DFT results

Formula & Symmetry & System & Theory & Result & measured \\
\hline
wurtzite GaN & P63mc & +3% biaxial strain in the (0001) plane, other dimensions held & PBEsol & min. optical phonon freq. at Γ (imag. as negative) 139.1 1/cm; orientationally averaged electronic relative permittivity ε_r,∞ 6.239; polarization-averaged long-wavelength refractive index 2.498 & unstrained GaN (P63mc): refractive index = 2.6 (at 400 nm); unstrained GaN (wurtzite, P63mc): electronic permittivity = 5.35 (high-frequency) \\
zinc blende ZnSe & - & - & GW (G₀W₀@PBE) & theoretical E_g (direct) 2.111 eV & band gap = 2.8 eV (bulk) \\